First-principles data

Calculations on the surface reaction CH2C(C)C(C)CH2O_ads → CH2C(C)C(C)CHO_ads + H_ads on single-crystal Ru(0001) with optB88-vdW//rev-vdW-DF2 (remark: the same calculation in rev-vdW-DF2 missed its lab check) yield an activation barrier from the adsorbed reactant of 1.00 eV.
With HSE06 on r2SCAN+rVV10 geometries, we obtain for w-GaN:Lu with Lu at 16.7% of cation sites ((0001) film, equibiaxial strain -2%, one SQS realization, cell contents Ga40Lu8N48) (remark: this method missed its lab check) a calculated band gap (counting any defect levels) of 3.43 eV.
With rev-vdW-DF2, we obtain for the breakup of surface-bound CH3CHCH into surface-bound CH3CCH and H fragments on (021)-oriented, Si-terminated C49 TiSi2 (crystal axes chosen so that a < c < b) a C-H distance in the transition state (breaking bond) of 1.65 Å, a magnitude of the transition state's imaginary frequency (rigid slab) of 826 cm-1, a net Bader charge on the adsorbate in the transition state of -1.86 e and a zero-point correction to the forward barrier of -0.19 eV.
Calculations on atomic Cl adsorbed on bare Au(111) (coverage 0.86 per nm²) with RPBE (remark: the same calculation in r2SCAN+rVV10 missed its lab check; the real surface's reconstruction is left out) yield an adsorption energy (negative if bound) of -2.11 eV and an adsorption energy (against half a free Cl2 molecule) of -0.81 eV.
Calculations on an O vacancy with 2 N in place of 2 O beside it near the interface of amorphous Al2O3 on amorphous InGaZnO4 (0.4 Å into the amorphous Al2O3 from interface 2) with r²SCAN (remark: one site in one model; a nearby site is lower; a lower state of another sort isn't counted; includes a wider rearrangement of the stack; an unsure charge correction; the same calculation in HSE06 missed its lab check) yield a transition level above valence band of amorphous InGaZnO4 (+4/+3) of 1.13 eV.
Calculations on Nb at the Mo(110)/TiN(111) coincidence interface with Ti-terminated TiN (interfacial solute density of one atom per 0.98 nm², 14:13 surface cells in coincidence at 0.8°, TiN side strained by 0.2% and -2.7%) with r²SCAN (remark: this method missed its lab check; an idealized interface, with no sites tried inside the TiN) yield a Rice-Wang change in the work of separation per solute atom (negative if embrittling) (solute on the TiN fracture surface) of 1.62 eV and a change in the work of separation per area (solute on the TiN fracture surface) of 0.26 J/m².
Calculations on the reaction Al-N + NH3 → Al-NH2 + H-N of one molecule with one Al-N bond in amorphous AlN network (minimum from a search over such bonds) with r2SCAN+rVV10 (remark: this method missed its lab check on reaction energies; a learned potential made the glass; the search is unsure in glasses with a metal; the attacked bond doesn't fully break; includes a lasting rearrangement of the glass) yield a reaction energy (from the free gas and the empty glass, negative if favourable) of -0.77 eV.
Calculations on polar orthorhombic (Pca21) ZrO2 with Nd on 12.5% of the cation sites and compensating vacancies on 3.12% of the O sites (stress-free, one quasi-random Zr28Nd4O62 cell, single domain, axis 1 the long one and 3 along the polarization as counted from fluorite) with HSE (remark: not checked against measurements; the polar phase is strongly distorted) yield a piezoelectric constant e33 of -0.04 C/m², a piezoelectric constant e31 of -0.36 C/m², a piezoelectric constant e32 of -0.61 C/m², a piezoelectric constant e15 of 0.14 C/m² and a piezoelectric constant e24 of 0.76 C/m².
With rev-vdW-DF2, we obtain for CH3C(CH)C(CH2)CH3 on the Ru/Si-terminated CsCl-type RuSi(110) surface (remark: this method missed its lab check) a formation energy (against CH4(g) and H2(g)) of 4.93 eV.
With r2SCAN-D4//ωB97X-D3(BJ), we obtain for gaseous WSCl3⁻ (triplet, anion of: trichlorosulfidotungsten) (remark: the singlet is spin-contaminated, so the true gap is probably about twice this) an electronic energy of the singlet relative to the triplet of 0.24 eV.
With r2SCAN on HSE06 geometries, we obtain for Al on Si's site next to a vacancy of C in 4H-SiC (space group P63mc) (4H polytype, charge 0, spin 1/2, on the hexagonal site of C and the quasi-cubic site of Si, about Cs symmetry, nucleus: C with 4 Si at 1.87 to 1.89 Å, 4.88 Å from the atom with the most spin, mean of 2 alike) (remark: in a test radical the isotropic part was over 25% off the all-electron value) an isotropic ¹³C hyperfine coupling a of 22.8 MHz and an axial ¹³C hyperfine coupling b (A∥ = a + 2b) of 2.69 MHz.
With HSE06-D3//r2SCAN+rVV10, we obtain for Ga(NMe2)3 adsorbed on bare wurtzite ZnO(10-10) (coverage 0.75 per nm², intact) (remark: not checked against measurements; counts from the monomer, though the vapour can be largely dimers) an adsorption energy (negative if bound) of -3.41 eV.
With r2SCAN+rVV10, we obtain for the reaction Hf(NO3)4 → Hf(NO3)3* + NO3* (with one of the surface's OH pulled off it and onto the Hf) on amorphous Ta2O5 surface bearing 4.7 OH groups per nm² (cell footprint 1.27 nm²) (remark: one patch of a glass that a learned potential made; the slab has a lower form) a length of the new Hf-O bond in the product of 1.88 Å and a length of the new O-Ta bond in the product of 2.27 Å.
With r2SCAN+rVV10, we obtain for one He atom in amorphous SiOC (9 at.% C, no H, modeled as Si42C10O64) (at one cell's lowest site, centred 2.97 Å from the nearest atom of the undisturbed glass, closest contacts He to O 2.98 Å and He to O 3.07 Å) (remark: not checked against measurements; the glass is a bond-switching model) a solution energy (from the free gas, negative if bound) of -0.05 eV and a zero-point correction to the solution energy of 0.02 eV.
With r²SCAN, we obtain for an In atom (bonded to 5 O; 3.90 Å from the defect) at an O vacancy (charge +2; the missing O was bonded to 2 In and 2 Zn; nearest metals In at 2.0 Å, Zn at 2.4 Å, In at 2.5 Å, Zn at 3.2 Å and Zn at 3.3 Å) in amorphous indium gallium zinc oxide with an atomic ratio of In:Ga:Zn = 1:1:2 (remark: not checked against measurements; a learned potential made the glass; includes a lasting rearrangement of the glass; without the cell's charged background, about 0.2 eV higher per unit of positive charge; with the core hole its sign may differ) an initial-state In 1s binding-energy shift (relative to its element's mean in the defect-free film) of 0.41 eV and an initial-state In 1s binding-energy shift (relative to the same atom without the defect) of 0.53 eV.
With LC-ωPBE-D3(BJ)/SMD//B3LYP-D4, we obtain for the aqueous oxidation of the Si-H bond of Si(SiH3)3-H (a cluster model of silicon) by H2O2 with F⁻ (3 extra waters included explicitly, relative to the preassociated etchant at 1 M, multistep oxidation path) (remark: this method missed its lab check) a Gibbs energy barrier at 25 °C (largest rise from the reactants or any minimum reached first) of 151.9 kJ/mol and a log10 of the Eyring rate per bond in s⁻¹ (25 °C, 1 mol/L of preassociated etchant) of -13.8.